We ran PET-MAD-S 1.6 (machine-learned potential) on Ba2MgB2S6 (C2/m) and found that its lowest optical phonon at the zone centre (negative if imaginary) is 57.34 cm⁻¹. When Lu2S2Te (Immm) is calculated with rev-vdW-DF2, the lowest optical phonon at the zone centre (negative if imaginary) is -84.04 cm⁻¹. We ran PBEsol on Ag2SnSe3 (Cmc21) and found that its lowest optical phonon at the zone centre (negative if imaginary) is 21.87 cm⁻¹. We ran MACE-MPA-0 (machine-learned potential) on tetragonal MoCo2Pt (I-4m2) and found that its lowest optical phonon at the zone centre (negative if imaginary) is 111.8 cm⁻¹. We ran EAM (force field) on cubic TiTaW2 (F-43m) and found that its lowest optical phonon at the zone centre (negative if imaginary) is 153.3 cm⁻¹. We ran r²SCAN on monoclinic Tl5F3Br2 (C2/m) and found that its lowest optical phonon at the zone centre (negative if imaginary) is 16.59 cm⁻¹. We ran PET-MAD-S 1.6 (machine-learned potential) on trigonal HfPd2P2 (P-3m1) and found that its lowest optical phonon at the zone centre (negative if imaginary) is 98.51 cm⁻¹. When MgLaCu2Ga2 (P-3m1) is calculated with PBEsol, the lowest optical phonon at the zone centre (negative if imaginary) is 82.49 cm⁻¹. We ran PBEsol on CoNiCu6 (P3m1) and found that its lowest optical phonon at the zone centre (negative if imaginary) is 45.71 cm⁻¹. When Zr4PdAg (P4/mmm) is calculated with EAM (force field), the lowest optical phonon at the zone centre (negative if imaginary) is 79.21 cm⁻¹. When rhombohedral Pt2PdNi4 (R3m) is calculated with PET-OMat-S (machine-learned potential), the lowest optical phonon at the zone centre (negative if imaginary) is 41.38 cm⁻¹. We ran MACE-MPA-0 (machine-learned potential) on orthorhombic Ni3Ge2 (Pmma) and found that its lowest optical phonon at the zone centre (negative if imaginary) is 59.75 cm⁻¹. We ran PET-OMAD-S (machine-learned potential) on hexagonal YCu3Ga2 (P63/mmc) and found that its lowest optical phonon at the zone centre (negative if imaginary) is 48.11 cm⁻¹. When hexagonal Ca6NiSb2 (P-62m) is calculated with PBEsol, the lowest optical phonon at the zone centre (negative if imaginary) is 73.46 cm⁻¹. We ran PBEsol on TaWMo4Al2 (R-3m) and found that its lowest optical phonon at the zone centre (negative if imaginary) is 93.07 cm⁻¹. We ran SevenNet-l3i5 (machine-learned potential) on Cr3Ru (P4/mmm) (remark: doubtful: it relaxed to a cell whose proportions differ from the given one's by over 8%) and found that its lowest optical phonon at the zone centre (negative if imaginary) is -81.45 cm⁻¹. We ran PBEsol on tetragonal VIr3In2 (P4/mmm) and found that its lowest optical phonon at the zone centre (negative if imaginary) is 49.91 cm⁻¹. When tetragonal Cs2TcBr4I2 (I4/mmm) is calculated with PBEsol, the lowest optical phonon at the zone centre (negative if imaginary) is 32.65 cm⁻¹. When Mn2IrAl (F-43m) is calculated with MACE-MPA-0 (machine-learned potential), the lowest optical phonon at the zone centre (negative if imaginary) is 152.8 cm⁻¹. We ran PBEsol on tetragonal MoFeRhNi (I-4m2) and found that its lowest optical phonon at the zone centre (negative if imaginary) is 175.1 cm⁻¹. We ran PBEsol on monoclinic TiMo2NbC4 (C2/m) and found that its lowest optical phonon at the zone centre (negative if imaginary) is 109.2 cm⁻¹. When rhombohedral NiGaO3 (R-3) is calculated with PET-OMat-S (machine-learned potential), the lowest optical phonon at the zone centre (negative if imaginary) is 154.7 cm⁻¹. We ran PBEsol on monoclinic Ag2In3 (C2/m) and found that its lowest optical phonon at the zone centre (negative if imaginary) is 45.48 cm⁻¹. We ran MACE-MPA-0 (machine-learned potential) on hexagonal BaAuO2 (P63/mmc) and found that its lowest optical phonon at the zone centre (negative if imaginary) is 28.25 cm⁻¹. When Ga2AlP2Sb (Imm2) is calculated with PBEsol, the lowest optical phonon at the zone centre (negative if imaginary) is 68.35 cm⁻¹. When orthorhombic Rb2VCl3F (Immm) is calculated with MACE-MPA-0 (machine-learned potential) (remark: not the ground state), the lowest optical phonon at the zone centre (negative if imaginary) is 39.17 cm⁻¹. When tetragonal SrIr2In2 (P4/nmm) is calculated with PET-MAD-S 1.6 (machine-learned potential), the lowest optical phonon at the zone centre (negative if imaginary) is -49.40 cm⁻¹. We ran r²SCAN on Co8Ga (I4/mmm) and found that its lowest optical phonon at the zone centre (negative if imaginary) is 156.5 cm⁻¹. We ran PBEsol on Rh2AgSi (P4/mmm) and found that its lowest optical phonon at the zone centre (negative if imaginary) is 99.64 cm⁻¹. When trigonal Sr2CN2F2 (P-3m1) is calculated with SevenNet-l3i5+D3(BJ) (machine-learned potential), the lowest optical phonon at the zone centre (negative if imaginary) is 72.54 cm⁻¹. We ran PBEsol on tetragonal Y2PdGe2 (P4/mbm) and found that its lowest optical phonon at the zone centre (negative if imaginary) is 65.84 cm⁻¹. When rhombohedral KClF2 (R-3m) is calculated with PBEsol, the lowest optical phonon at the zone centre (negative if imaginary) is 89.63 cm⁻¹.